MoSr2O5 (space group C2), on the lattice of Ca2MoO5 by HSE06+BSE -> lowest direct exciton binding energy 1.943 eV, excitation energy of the lowest-lying bright excitonic state 3.238 eV, refractive index at 589 nm including excitonic effects 2.000
WNi3 (space group P63/mmc), +3.6% biaxial strain in the (11-20) plane, other dimensions held by DFT (PBEsol) -> reflectance (589 nm) 67.63 %, optical constant n at 589 nm 4.370, k (589 nm) 5.017, optical constant n at 193 nm 1.067, k (193 nm) 1.988